DFT results

Compound & Space group & System & Functional & Remark & Result \\
\hline
SiO₂(101) (α-cristobalite, 4.9 single silanols/nm²) & - & band of the antisymmetric deformation of CH3 bonded to Si (6 modes per cell) at the reacting site before the step O-SiMe3* + AlMe2(OiPr) → O-AlMe(OiPr)* + SiMe4 (earlier: SiMe3(NMe2) binds at O-H and loses NMe2 as HNMe2), 1.6 nm² cell & PBEsol & such values missed their lab check in r2SCAN+rVV10 & ω_harm (intensity-weighted mean) 1389 cm-1 \\
bare Ir(111) & - & band of the rock of CH3 bonded to Si (the highest in wavenumber of 3 such; one mode per cell) at the reacting site after the step SiMe3* → SiMe2* + Me* (earlier: SiMe3(NMe2) dissociates at its bond to NMe2), 1.0 nm² cell & r²SCAN+rVV10 & such values missed their lab check in r2SCAN+rVV10; the product may have lower forms & wave number (harmonic) 850 cm-1; harmonic band position after H → D exchange 697 cm-1 \\
theta-Al₂O₃ & - & interstitial H complexed with Ga replacing Al, charge +1, C1 symmetry, local vibrational mode: the highest of 3, mainly a stretch of O-H & HSE06 at r²SCAN's lattice & rough, as the stretch pulls hard on its neighbours & harmonic vibrational frequency (100-site supercell, single k-point) 1869 cm-1 \\
monoclinic HfO₂ & P2₁/c & N replacing O complexed with Ca replacing Hf, charge +3, at a 3-fold site of O, C1 symmetry, local vibrational mode: the 2nd highest of 2 & HSE06 at r²SCAN's lattice & its lab check passed, but had no case like this; the structure may be metastable in r2SCAN; may lie within the host's longitudinal optical band & harmonic vibrational frequency (96-site supercell, single k-point) 965 cm-1 \\
Si(100)-(2×1)-H phase with all dimers doubly occupied as H–Si–Si–H & - & band of the C-C stretch of CH3 bonded to C (mixed with the C-C stretch of CH2 bonded to C and Si; one mode per cell) at the reacting site after the step Si-H* + Si(nPr)Cl3 → Si-Si(nPr)Cl2* + HCl, 1.2 nm² cell & PBEsol & the product may have lower forms & wave number (harmonic) 1029 cm-1 \\
(OH + H)/Ge(100)-(2×1) with one pair on every dimer and all pairs oriented alike along the row & - & band of the Ge-O stretch of O bonded to Ge and Mo (mixed with the Mo-O stretch of O bonded to Ge and Mo; one mode per cell) at the reacting site after the step O-H* + MoO2Cl2 → O-MoO2Cl* + HCl, 1.3 nm² cell & PBEsol & the product may have lower forms & wave number (harmonic) 449 cm-1 \\
clean (0001) surface of ruthenium & - & band of the W-F stretch of F bonded to W (one mode per cell) at the reacting site before the step WF5* → WF4* + F* (earlier: WF6 dissociates at its bond to F), 1.0 nm² cell & rev-vdW-DF2 & such values missed their lab check in r2SCAN+rVV10 & wave number (harmonic) 655 cm-1 \\
4H-SiC & P6₃mc & Si-on-C antisite complexed with a Si-on-C antisite, 4H polytype, charge 0, Cs symmetry, local vibrational mode: the 3rd highest of 5, in a phonon gap & PBEsol at r²SCAN's lattice & its lab check passed, but had no case like this & wave number within the harmonic approximation 650 cm-1 \\
clean (111) surface of rhodium & - & band of the rock of CH3 bonded to N (the highest in wavenumber of 3 such; one mode per cell) at the reacting site after the step SiMe3(NMe2) → SiMe3* + NMe2*, 1.0 nm² cell & r²SCAN+rVV10 & such values missed their lab check in r2SCAN+rVV10; the product may have lower forms & wave number (harmonic) 1201 cm-1; harmonic band position after H → D exchange 1051 cm-1 \\
monoclinic Ga₂O₃ & - & native O interstitial complexed with Si replacing Ga, charge -1, at a 4-fold site of Ga, C1 symmetry, local vibrational mode: the 3rd highest of 3 & PBEsol at r²SCAN's lattice & its lab check passed, but had no case like this; the structure may be metastable in r2SCAN; may lie within the host's longitudinal optical band & wave number within the harmonic approximation 810 cm-1 \\
amorphous Si₃N₄ surface carrying 4.3 × 10¹⁴ NH₂/cm² and 4.3 × 10¹⁴ NH/cm² & - & band of the twist of NH2 bonded to Hf and Si (one mode per cell) at the reacting site after the step N-H* + HfCl4 → N-HfCl3* + HCl, 1.2 nm² cell & rev-vdW-DF2 & such values missed their lab check in r2SCAN+rVV10; one small patch, and a learned potential made the glass; the product may have lower forms & wave number (harmonic) 908 cm-1 \\
NH₂/H-terminated GaN(101̄0) (one NH₂ on each surface Ga, one H on each surface N) & - & band of the antisymmetric Hf-Cl stretch of Cl bonded to Hf (mixed with the skeletal bend at Ga bonded to four N; one mode per cell) at the reacting site after the step N-H* + HfCl4 → N-HfCl3* + HCl, 1.0 nm² cell & rev-vdW-DF2 & the product may have lower forms; less sure, as it couples to atoms that were held & wave number (harmonic) 306 cm-1 \\
Mo(110), with half a layer of O in threefold hollows (2×1) & - & band of the in-plane vibration of H bonded to three Mo (mixed with the up-and-down vibration of H bonded to three Mo; the higher in wavenumber of 2 such; one mode per cell) at the reacting site after the step NH3 → NH2* + H* (NH3 dissociates at a bond to H), 1.1 nm² cell & r²SCAN+rVV10 & such values missed their lab check in r2SCAN+rVV10; the product may have lower forms & wave number (harmonic) 829 cm-1; harmonic band position after H → D exchange 587 cm-1 \\
bare a-InGaZnO₄ (amorphous InGaZnO₄) surface & - & band of the antisymmetric C-H stretch of CH3 bonded to Al (4 modes per cell) at the reacting site before the step AlMe2* → AlMe* + Me* (earlier: AlMe3 monomer dissociates at its bond to Me), 1.2 nm² cell & r²SCAN+rVV10 & such values missed their lab check in r2SCAN+rVV10; one small patch, and a learned potential made the glass & ω_harm (intensity-weighted mean) 3061 cm-1; Morse-corrected vibrational frequency 2931 cm-1; harmonic band position after H → D exchange 2261 cm-1 \\
cubic Y₂O₃ & - & Ge replacing Y complexed with Al replacing Y, charge +1, C1 symmetry, further mode above the host's phonon bands: the 3rd highest of 3, largest on an O with 1 Ge, 3 Y and 4 O as neighbours & r2SCAN & - & wave number within the harmonic approximation 643 cm-1 \\